{"compound": "sinoite (disilicon dinitride oxide)", "system": "Si-site B (B_Si), q = +1, S = 1, approximate C1 symmetry", "method": "DD-PBE0 on HSE06 geometries", "total net spin on boron atoms [electrons]": -0.02, "total net spin on nitrogen atoms [electrons]": 1.88, "total net spin on oxygen atoms [electrons]": 0.15, "total net spin on silicon atoms [electrons]": -0.01}